Simulation summary

Q: What does r2SCAN+rVV10 give for γ-N?
A: The electrons per atom (filled shells, N 2p) is 3.0 and the band centre from the valence band top (filled shells, N 2p) is -1.55 eV.